First-principles data

Crystal & System & Method & Remark & Spin-up minus spin-down p occupation in the atom's PAW sphere [electrons] \\
\hline
monoclinic hafnium(IV) oxide & La replacing Hf (La$_{\mathrm{Hf}}$), charge +2, spin 3/2, about C1 symmetry, nucleus: O with 1 O at 2.09 Å and 4 Hf at 2.20 to 2.45 Å, 7.0 Å from the atom with the most spin & HSE06 hybrid DFT & a lower, rearranged state exists & 0.389 \\
alpha-quartz silicon(IV) oxide & Re replacing Si (Re$_{\mathrm{Si}}$), charge -1, spin 2, about C2 symmetry, nucleus: O with 1 Si at 1.58 Å and 1 Re at 1.97 Å, 1.97 Å from the atom with the most spin, mean of 2 alike & HSE06 hybrid DFT & the ground state is unsure & 0.073 \\